According to r2SCAN+SOC, trigonal Y3AuZn2 (11-20) (space group P-3m1, #164) (d_slab = 5.0 Å) has a work function of 3.46 eV. According to r2SCAN, orthorhombic BaZnIn4 (110) (space group Cmcm, #63) (d_slab = 13.5 Å) has a work function of 3.19 eV.